Simulation summary

the aqueous oxidation of the Si-Si bond of Si(GeH3)2(OH)-SiH3 (a cluster model of SiGe) by peracetic acid, 3 further explicit waters, etchant at 1 mol/L, multistep oxidation; ωB97M-V/SMD//B3LYP-D4 (remark: this method missed its lab check); G(reactant complex) − G(separated reactants) at 25 °C 17.4 kJ mol⁻¹; G(TS1) − ΣG(isolated reactants) at 25 °C (Si–O bond formation and 2 H transfers) 80.7 kJ mol⁻¹; Gibbs energy of the addition intermediate at 25 °C measured from the isolated reactants 76.9 kJ mol⁻¹; ΔG‡ of TS2 measured from the separated reactants at 25 °C (Si–O formation with Si–Si and O–O scission) 90.9 kJ mol⁻¹; ΔG of the product complex vs. separated reactants (25 °C) -505.5 kJ mol⁻¹